DFT results

crystal & symmetry & theory & ΔE$_{f}$ [eV atom⁻¹] & lab value \\
\hline
Mg$_{2}$Ga$_{2}$O$_{5}$ & #160 & r2SCAN & -2.39 & - \\
YCrB4-type YbAlB$_{4}$ & - & r2SCAN & -0.51 & - \\
Heusler Ru$_{2}$MnSi & - & r2SCAN & -0.56 & - \\
Ti$_{6}$ZnSn & #187 & PBEsol & -0.22 & - \\
rocksalt barium telluride & #225 & r2SCAN & -2.12 & formation enthalpy -269.6 kJ/mol \\
Cd3Te2S & Imm2 & r2SCAN+rVV10 & -0.59 & - \\
BiNbO$_{4}$ (bismuth niobate) & #88 & r2SCAN+rVV10 & -2.33 & - \\
LaGdAl$_{4}$ & #216 & r2SCAN & -0.53 & - \\
Fe3B2 & P4/mbm & r2SCAN & -0.26 & - \\
2H-molybdenum diselenide & - & r2SCAN+rVV10 & -0.76 & formation enthalpy -234.4 kJ/mol, or -0.8098 eV/atom (298 K, fluorine combustion calorimetry) \\
SrCa3Hf4O12 & Pm & r2SCAN+rVV10 & -3.70 & - \\
GdTiSbO$_{6}$ & #33 & HSE06 & -2.69 & - \\
PbBi$_{11}$F$_{36}$ & #5 & r2SCAN0 & -2.56 & - \\
KN$_{3}$O$_{4}$ (potassium dinitramide) & #14 & r2SCAN & -0.45 & formation enthalpy -264.18 kJ/mol, or -0.34226 eV/atom \\
Zr$_{4}$Ni$_{3}$Ir & #25 & LDA & -0.58 & - \\
La$_{2}$NiPtO$_{6}$ & #14 & r2SCAN & -2.38 & - \\
TlBiS2 & R-3m & HSEsol & -0.42 & - \\
SrCu$_{4}$F$_{12}$ & #204 & r2SCAN & -2.19 & - \\
Pb$_{7}$PtZr$_{8}$O$_{24}$ & #1 & B3LYP & -2.63 & - \\
BiGaTeO$_{6}$ & #149 & r2SCAN & -1.49 & - \\
Hg$_{2}$BeTe$_{3}$ & #44 & r2SCAN+rVV10 & -0.23 & - \\
HfTi$_{2}$C & #65 & r2SCAN & -0.50 & - \\
Fe5Ni4 & I4/mmm & r2SCAN & -0.05 & - \\
Ga2Al4O8(O2) & Pnnm & r2SCAN & -2.61 & - \\